{"compound": "CdGaAlSSe₃", "space_group": "P1", "method": "HSE12", "atomic volume [Å3/atom]": 25.4}